formula, symmetry, case, method, separation between the barium atom and each of its 3 nearest oxygen atoms [angstrom], barium–oxygen separation for the 4th to 6th closest neighbouring oxygen atoms [angstrom]
bixbyite In2O3, Ia-3, "Ba on In's site, S6-symmetric In site, charge -1", PBEsol, 2.49, 2.59